Computed values

| Formula | Symmetry | Case | Functional | Remark | Ni–N nearest-neighbour bond length for charge +2 [Å] | Distance of the Ni atom from the lattice site, charge +2 [Å] |
|---|---|---|---|---|---|---|
| monoclinic Al7BN8 | Cm | nickel atom occupying an aluminum lattice site (NiAl), atomically ordered alloy, substitution at the 4b Wyckoff site, 4 neighbouring N atoms, average site–N distance 1.90 Å | r²SCAN | this charge state isn't settled | 1.86 | 0.22 |